At the N12 level, Mg₂BaP₂ (P3̄m1) shows a volume of 24 Å³/atom. According to PBEsol+D3(BJ), GaAgTe₂ (I4̄2d) (strained +3.6% in shear between [100] and [001]) (remark: without LO-TO splitting) has a highest zone-center phonon of 224 cm-1. According to PET-MAD-S 1.6 (machine-learned potential), W₂TiZrSi₂ (P4mm) has a formation energy of -0.5 eV/atom. At the MS1 level, Cs4Ag2PAs (Amm2) shows a hole mass (harmonic mean over directions) of 1.282 m_e. At the HSE06+BSE level, Lu₂MgGeO₆ (R3) ((0001) in-plane biaxial strain of -1.2%) shows a refractive index at 589 nm with excitons of 2.038. According to r²SCAN, CdRb₂F₂Cl₂ (I4/mmm) (at 4.5 gigapascals) has a lattice constant a of 4.446 Å, a lattice constant c of 15.07 Å, a density of 4.375 g/cm³, a mean distance to the nearest neighbour of 2.512 Å, a shortest distance from Cd to its first shell of neighbours of 2.223 Å and a longest distance from Cd to its first shell of neighbours of 2.533 Å. At the MACE-MPA-0 (machine-learned potential) level, Sn₂Ru₂LaSc (P4mm) shows an elastic constant C44 of 4.05 GPa and a Poisson's ratio (Hill average) of 0.362. According to rVV10, NiTeSe₄ (P1̄) (keeping the PtTeSe₄ lattice) (remark: without LO-TO splitting) has a highest zone-center phonon of 227 cm-1. According to PBEsol, GaCu₃Zr₂ (R3̄m) has a magnetic moment of 0.3 μB/atom. At the r²SCAN level, HfRaO₃ (Pm3̄m) shows an electron effective mass of 0.51 m_e. According to PBEsol, Li₂CsP (R3̄m) has a bulk modulus of 23 GPa. According to r²SCAN, Au₅Mn (Cmmm) has a density of states within about 0.2 eV of the Fermi level of 0.335 states/eV per atom, a spin polarisation near the Fermi level of -18.38 % and a largest spin moment on one atom of 4.450 μB.